Simulation summary

[hybrid DFT (HSE06)] ordered Hf0.5Zr0.5O2 [Pc, no. 7], substitutional tantalum impurity at the hafnium site next to an oxygen interstitial, polar orthorhombic phase, Hf and Zr in alternate (001) planes, charge -2, spin 1/2, about C1 symmetry, nucleus: Zr with 7 O at 2.03 to 2.30 Å, 3.42 Å from the atom with the most spin: net spin within the atom's Voronoi cell = 0.008 electrons, s-projected spin magnetization within the atom's PAW sphere = 0.002 electrons, d-projected spin magnetization within the atom's PAW sphere = 0.006 electrons
[PBEsol on HSE06 geometries] germanium-I, aluminum at a substitutional site next to nitrogen at a substitutional site, at the measured lattice, charge -1, spin 1/2, about Cs symmetry, nucleus: Ge with 4 Ge at 2.45 Å, 6.2 Å from the atom with the most spin, mean of 2 alike (remark: this charge is never the stable one): net spin within the atom's Voronoi cell = 0.019 electrons
[r²SCAN on HSE06 geometries] zircon (ZrSiO4), substitutional fluorine impurity at the oxygen site next to an oxygen vacancy, charge 0, spin 1/2, about Cs symmetry, nucleus: Zr with 7 O at 2.10 to 2.29 Å, 3.01 Å from the atom with the most spin (remark: this charge is never the stable one): net spin within the atom's Voronoi cell = 0.074 electrons
[PBEsol on HSE06 geometries] baddeleyite-type hafnium oxide, substitutional lutetium impurity at the hafnium site next to a substitutional yttrium impurity at the hafnium site, charge -1, spin 1/2, about C1 symmetry, nucleus: Hf with 7 O at 2.05 to 2.21 Å, 2.1 Å from the atom with the most spin (remark: this charge is never the stable one): net spin within the atom's Voronoi cell = -0.012 electrons
[DD-PBE0 on HSE06 geometries] diamond cubic silicon [Fd-3m, no. 227], silver at a substitutional site, charge +1, spin 1, about Cs symmetry, nucleus: Si with 4 Si at 2.35 to 2.36 Å, 3.75 Å from the atom with the most spin, mean of 2 alike (remark: the ground state is unsure): net spin within the atom's Voronoi cell = 0.035 electrons
[DD-PBE0 on HSE06 geometries] zinc-blende InP [F-43m], Se on P's site next to a vacancy of P, charge +1, spin 1/2, about C1 symmetry, nucleus: P with 4 In at 2.55 to 2.56 Å, 2.55 Å from the atom with the most spin (remark: this charge is never the stable one): net spin within the atom's Voronoi cell = 0.071 electrons
[hybrid DFT (HSE06)] zinc-blende Si0.5Ge0.5, substitutional mercury impurity at the silicon site, an ordered alloy, charge +1, spin 3/2, about Td symmetry, nucleus: Si with 4 Ge at 2.38 to 2.40 Å, 3.96 Å from the atom with the most spin, mean of 12 alike (remark: the ground state is unsure; probably depends on the cell's size; sensitive to the k-mesh): net spin within the atom's Voronoi cell = 0.036 electrons, p contribution to the site's PAW-sphere spin magnetisation = 0.012 electrons, d-projected spin magnetization within the atom's PAW sphere = 0.003 electrons
[hybrid DFT (HSE06)] β-silicon nitride [P63/m, no. 176], substitutional carbon impurity at the silicon site next to a substitutional titanium impurity at the silicon site, charge -3, spin 1/2, about C1 symmetry, nucleus: Ti with 4 N at 1.91 to 2.07 Å, part of the defect and with the most spin: net spin within the atom's Voronoi cell = 0.907 electrons, s-projected spin magnetization within the atom's PAW sphere = 0.006 electrons, p contribution to the site's PAW-sphere spin magnetisation = 0.005 electrons, d-projected spin magnetization within the atom's PAW sphere = 0.859 electrons
[PBEsol on HSE06 geometries] monoclinic zirconia [P21/c, no. 14], substitutional fluorine impurity at the oxygen site next to a substitutional fluorine impurity at the oxygen site, charge +1, spin 1/2, on the O site with 3 Zr at a mean 2.09 Å and the O site with 3 Zr at a mean 2.09 Å, about C1 symmetry, nucleus: Zr with 7 O at 2.07 to 2.27 Å, 3.28 Å from the atom with the most spin: net spin within the atom's Voronoi cell = 0.117 electrons
[r²SCAN on HSE06 geometries] rutile TiO2 [P42/mnm], Mg on Ti's site next to Mg on Ti's site, charge -1, spin 1/2, about C1 symmetry, nucleus: O with 1 O at 1.32 Å, 2 Mg at 2.03 to 2.25 Å and 1 Ti at 2.56 Å, 1.32 Å from the atom with the most spin (remark: this charge is never the stable one): net spin within the atom's Voronoi cell = 0.427 electrons
[PBEsol on HSE06 geometries] hexagonal La2O3 [P-3m1], Zr on La's site, charge 0, spin 1/2, about Cs symmetry, nucleus: La with 7 O at 2.37 to 2.95 Å, 3.57 Å from the atom with the most spin, mean of 2 alike (remark: this charge is never the stable one): net spin within the atom's Voronoi cell = 0.070 electrons
[hybrid DFT (HSE06)] orthorhombic disilicon dinitride oxide (Si2N2O) [Cmc21, no. 36], substitutional cobalt impurity at the silicon site, charge -1, spin 2, about C1 symmetry, nucleus: Si with 1 O at 1.63 Å and 3 N at 1.68 to 1.74 Å, 3.06 Å from the atom with the most spin: net spin within the atom's Voronoi cell = 0.013 electrons, s-projected spin magnetization within the atom's PAW sphere = 0.001 electrons, p contribution to the site's PAW-sphere spin magnetisation = 0.004 electrons, d-projected spin magnetization within the atom's PAW sphere = 0.005 electrons
[hybrid DFT (HSE06)] wurtzite gallium nitride, substitutional boron impurity at the gallium site next to a substitutional manganese impurity at the gallium site, charge -1, spin 5/2, about C1 symmetry, nucleus: Mn with 4 N at 2.07 to 2.12 Å, part of the defect and with the most spin: net spin within the atom's Voronoi cell = 4.576 electrons, s-projected spin magnetization within the atom's PAW sphere = 0.029 electrons, p contribution to the site's PAW-sphere spin magnetisation = 0.071 electrons, d-projected spin magnetization within the atom's PAW sphere = 4.309 electrons
[PBEsol on HSE06 geometries] tetragonal hafnium silicate (HfSiO4) [I41/amd, no. 141], substitutional aluminum impurity at the silicon site next to a substitutional titanium impurity at the hafnium site, charge +2, spin 3/2, about C1 symmetry, nucleus: Hf with 8 O at 2.05 to 2.31 Å, 4.05 Å from the atom with the most spin: net spin within the atom's Voronoi cell = -0.010 electrons
[hybrid DFT (HSE06)] wurtzite AlN [P63mc], Hf on Al's site next to S on N's site, charge +1, spin 1/2, about Cs symmetry, nucleus: Hf with 4 N at 2.03 to 2.40 Å and 1 S at 2.41 Å, part of the defect and with the most spin: net spin within the atom's Voronoi cell = 0.510 electrons, s-projected spin magnetization within the atom's PAW sphere = 0.002 electrons, p contribution to the site's PAW-sphere spin magnetisation = 0.003 electrons, d-projected spin magnetization within the atom's PAW sphere = 0.421 electrons
[hybrid DFT (HSE06)] cubic Y2O3 [Ia-3], Si on Y's site next to a vacancy of Y, charge -1, spin 1/2, on the Y site with 6 O at a mean 2.28 Å and the Y site with 6 O at a mean 2.28 Å, about C1 symmetry, nucleus: Y with 6 O at 2.20 to 2.55 Å, 2.21 Å from the atom with the most spin (remark: this charge is never the stable one): net spin within the atom's Voronoi cell = -0.006 electrons, s-projected spin magnetization within the atom's PAW sphere = -0.002 electrons, p contribution to the site's PAW-sphere spin magnetisation = -0.004 electrons, d-projected spin magnetization within the atom's PAW sphere = -0.008 electrons, Nf↑ − Nf↓ in the atom's PAW sphere = 0.002 electrons
[DD-PBE0 on HSE06 geometries] 4H-silicon carbide, substitutional boron impurity at the silicon site next to a substitutional gallium impurity at the silicon site, 4H polytype, charge -1, spin 1/2, on the hexagonal site of Si and the hexagonal site of Si, about C1 symmetry, nucleus: Si with 4 C at 1.89 to 1.90 Å, 1.89 Å from the atom with the most spin: net spin within the atom's Voronoi cell = 0.008 electrons
[PBEsol on HSE06 geometries] corundum (alumina), substitutional yttrium impurity at the aluminum site next to an aluminum vacancy, charge 0, spin 1/2, about C1 symmetry, nucleus: Y with 7 O at 2.09 to 2.83 Å, part of the defect, 7.11 Å from the atom with the most spin (remark: a lower, rearranged state exists): net spin within the atom's Voronoi cell = 0.000 electrons
[hybrid DFT (HSE06)] alpha-quartz SiO2 [P3221], Sn on Si's site next to interstitial Cu, charge +2, spin 1/2, about C1 symmetry, nucleus: Sn with 4 O at 1.86 to 2.00 Å, part of the defect, 2.98 Å from the atom with the most spin: net spin within the atom's Voronoi cell = 0.001 electrons, s-projected spin magnetization within the atom's PAW sphere = -0.001 electrons, d-projected spin magnetization within the atom's PAW sphere = -0.001 electrons
[r²SCAN on HSE06 geometries] cubic indium oxide, substitutional fluorine impurity at the oxygen site next to a substitutional zinc impurity at the indium site, charge +1, spin 1/2, on the In site with 6 O at a mean 2.19 Å, about C1 symmetry, nucleus: F with 3 In at 2.18 to 2.35 Å, part of the defect, 3.65 Å from the atom with the most spin: net spin within the atom's Voronoi cell = -0.002 electrons
[PBEsol on HSE06 geometries] zinc-blende gallium phosphide [F-43m, no. 216], substitutional zinc impurity at the gallium site next to a phosphorus vacancy, charge +1, spin 1/2, about C3v symmetry, nucleus: P with 4 Ga at 2.32 to 2.39 Å, 2.32 Å from the atom with the most spin, mean of 6 alike (remark: this charge is never the stable one): net spin within the atom's Voronoi cell = 0.014 electrons
[r²SCAN on HSE06 geometries] rutile tin dioxide, substitutional zinc impurity at the tin site, charge -1, spin 1/2, about Cs symmetry, nucleus: Sn with 6 O at 2.00 to 2.13 Å, 2.13 Å from the atom with the most spin: net spin within the atom's Voronoi cell = -0.007 electrons
[PBEsol on HSE06 geometries] zinc-blende gallium arsenide [F-43m, no. 216], gallium antisite on the arsenic site next to a substitutional sulfur impurity at the arsenic site, charge +1, spin 1, about Cs symmetry, nucleus: Ga with 3 As at 2.44 to 2.47 Å and 1 Ga at 2.52 Å, 2.52 Å from the atom with the most spin (remark: the ground state is unsure): net spin within the atom's Voronoi cell = 0.125 electrons
[hybrid DFT (HSE06)] monoclinic gallium oxide, substitutional lithium impurity at the gallium site next to a substitutional tin impurity at the gallium site, charge +1, spin 1, on the Ga site with 4 O at a mean 1.84 Å and the Ga site with 6 O at a mean 2.00 Å, about Cs symmetry, nucleus: Sn with 6 O at 2.01 to 2.12 Å, part of the defect, 4.49 Å from the atom with the most spin: net spin within the atom's Voronoi cell = 0.000 electrons